Simulation summary

compound  space group  case  theory  remark  result
beta-Ga2O3  -  iron–zinc defect pair (Fe_Ga–Zn_Ga), charge +1, spin 3/2, on the Ga site with 4 O at a mean 1.84 Å and the Ga site with 6 O at a mean 2.00 Å, about C1 symmetry, nucleus: Ga with 6 O at 1.91 to 2.11 Å, 3.09 Å from the atom with the most spin  hybrid DFT (HSE06)  the ground state is unsure; the isotropic part lacks core polarization  isotropic ⁶⁹Ga hyperfine coupling a 8.49 MHz; axial ⁶⁹Ga hyperfine coupling b (A∥ = a + 2b) 1.08 MHz
amorphous indium zinc oxide with an atomic In:Zn ratio of 1:2  -  O atom (bonded to 1 In and 3 Zn; 2.88 Å from the defect) at an O vacancy (charge +2; the missing O was bonded to 4 Zn; nearest metals Zn at 2.0 Å, Zn at 2.1 Å, Zn at 2.3 Å, Zn at 2.5 Å and Zn at 3.5 Å)  DFT (r2SCAN)  such values missed their lab check; a learned potential made the glass; includes a lasting rearrangement of the glass  quadrupole coupling C_Q of ¹⁷O 1.70 MHz; field-gradient asymmetry η 0.24
a Ge dangling bond (backed by two Ge and one O) with added Br near the interface of GeO2 on Ge(001)  -  0.8 Å into the Ge from interface 1  hybrid DFT (HSE06)  one site in one model; the site was built around H, so may be tight; a lower structure may be missing; not checked against measurements  passivation reaction energy (negative if exothermic) exchanging atoms with Br2 molecules (Fermi level at mid-gap of Ge) -0.62 eV; passivation reaction energy (negative if exothermic) from HBr, releasing 1/2 H2 (Fermi level at mid-gap of Ge) -0.08 eV
thermal ALD of Rh on the Rh(111) surface from cyclopentadienylrhodium dicarbonyl and N2H4  -  doses: 10 Pa for 2 s then 100 Pa for 10 s, with 5 s purges  a mean-field microkinetic model on r2SCAN+rVV10//rev-vdW-DF2 (worse than guessing on published processes)  this model missed its lab check; the model has no sink for the precursor's carbon, so any that stays limits growth; the slab's lower magnetic state isn't used; self-limited growth, with solid C favoured; the cycles swing, perhaps falsely, and their mean is taken  net Rh growth per cycle (400 °C) 0.84 atoms/nm²
RuO4 on Si(110) terminated by one H atom per surface Si atom  -  coverage 0.80 per nm², intact  r2SCAN+rVV10  at best metastable, as a reacted form is lower in r2SCAN+rVV10; a bond of the surface opens  net Bader charge on the adsorbate -1.70 e; vacuum level shift on adsorption 0.49 eV
θ-TaN(0001) with Ta termination, bare  -  etch step CF4(g) → CF3 (on 3 Ta) + F (on 3 Ta) (CF4 breaking its C-F bond), 0.89 nm² cell  r2SCAN+rVV10  not checked against measurements; a structure isn't fully relaxed; its electronic state is in doubt; the surface is metastable, as it has a lower form  activation barrier (from the adsorbed state) 0.91 eV; transition-state energy (relative to the separated reactants) 0.71 eV; overall barrier (largest rise from any state to a later one) 0.91 eV
HfSiO4  I41/amd  Sc on Hf's site, charge 0, spin 1/2, about C1 symmetry, nucleus: O with 1 Si at 1.65 Å and 2 Hf at 2.18 to 2.27 Å, 2.45 Å from the atom with the most spin  r2SCAN on HSE06 geometries  a lower, rearranged state exists  quadrupole coupling eQVzz/h of ¹⁷O 2.80 MHz; net spin on the atom (in its Voronoi cell) 0.206 electrons
bare C54-TiSi2(001)  -  surface Ti atom (bonded to 8 Si, and to F of the adsorbate; level with the adsorbate-free surface's top heavy atom) beside intact adsorbed CH3F, coverage 0.64 per nm²  RPBE ΔSCF on r2SCAN+rVV10 geometries  its lab check passed, but had no case like this; the thin slab distorts; the surface is metastable, as it has a lower form  core-level Ti 2p3/2 binding-energy shift (relative to the substrate's own line) 0.58 eV
HCl-induced splitting of ScCl2(H2O)-OSc(OH)2(H2O) (Sc2O3 model cluster) at its Sc–O bond under aqueous conditions  -  3 further explicit waters, etchant at 1 mol/L, its parts already together, a path on which the metal first binds the new group  PBE0-D3(BJ)/SMD//B3LYP-D4  this method missed its lab check; the metal has fewer neighbors than in many solids, so may react far more easily than its film; the metal may hold too few waters; ωB97M-V's barriers on metals are below measured ones; forms with a further bridge, which can be much lower, were left out  Gibbs energy barrier at 25 °C (largest rise from the reactants or any minimum reached first) 51.9 kJ/mol; log10 of the Eyring rate per bond in s⁻¹ (25 °C, 1 mol/L of preassociated etchant) 3.7
OH-terminated α-cristobalite SiO2(101) bearing 4.9 single Si–OH groups per square nanometer  -  Y atom (in C12H14O3Y; bonded to 9 C, and to 2 O of the surface) of the adsorbed product of the step O-Y(MeCp)2* + O3 → O-Y(MeCp)(MeCpO3)* (earlier: Y(MeCp)3 binds at O-H and loses MeCp as MeCpH), coverage 0.61 per nm²  HSE06 ΔSCF on r2SCAN+rVV10 geometries  not checked against measurements; the product may have lower forms; less sure for a transition metal in a compound  core-level Y 3d5/2 binding-energy shift (relative to Y bonded to 15 C in gaseous Y(MeCp)3) 0.02 eV
Co  Fm-3m  free-standing 0.87 nm diameter [110] nanowire, 14 atoms per repeat  DFT (PBEsol)  -  mean change in bond length on relaxing from the ideal cut -1.5 %; largest distance between nuclei across the wire 7.2 Å
clean rutile SnO2(110) surface  -  etch step ClF3(g) → ClF2 (on 1 O) + F (on 1 Sn) (ClF3 breaking its Cl-F bond), 1.29 nm² cell  r2SCAN+rVV10  sensitive to the slab's thickness  highest occupied level of the slab (before the step, relative to vacuum) -7.83 eV; lowest unoccupied level of the slab (before the step, relative to vacuum) -6.43 eV; change in the cell's outward dipole (with the products adsorbed, from the surface before the step) -0.15 e Å
pristine W(110) surface  -  reaction Co(C5H5)(CO)* → Co(C5H5)* + CO* (further dissociation; following CoCp(CO)2 → Co(C5H5)(CO)* + CO*; the grafted Co is bonded to four W of the surface), 1.13 nm² cell  r2SCAN+rVV10  not checked against measurements  reaction energy 0.44 eV; reaction energy (to the product, at the best site found) 0.04 eV
Re  P63/mmc  free-standing 0.74 nm diameter [2-1-10] nanowire, 8 atoms per repeat, 300 K, current along the wire  PBEsol on rescaled r2SCAN geometries  not checked against measurements; partly reconstructed from the ideal cut  ballistic conductance 7.78 G₀; ballistic conductance per cross-sectional area 1.42 ×10¹⁵ S/m²; ratio to the bulk's ballistic conductance per area 1.23; ratio to the bulk's conductivity (at the same constant relaxation time) 1.12
cubic NiSi2  Fm-3m  aluminum impurity atoms dissolved, rich limits set by the pure elements or spontaneous vacancies, ignoring other compounds  PBEsol on r2SCAN geometries  not checked against measurements  equilibrium activation energy of diffusion as an interstitial, from its most stable site (Ni-rich) 5.83 eV; equilibrium activation energy of diffusion as an interstitial, from its most stable site (Si-rich) 5.15 eV
near-interface In_P in the pseudomorphic In0.5Ga0.5As/InP(001) heterostructure  -  2.1 Å into the InP from interface 1, at a site bonded to 4 In, Fermi level at the VBM of In0.5Ga0.5As, against tetragonal In and black P  DFT (r2SCAN)  one site in one model; not checked against measurements  formation energy (charge +2) 3.00 eV; formation energy (charge +1) 2.73 eV; formation energy (charge 0) 2.72 eV; formation energy (charge -1) 3.00 eV; formation energy (charge -2) 3.70 eV